Simulation summary

crystal; space group; functional; computed band-gap energy [eV]
Zr2PbB (zirconium lead boride); R-3m, no. 166; r²SCAN; 0.00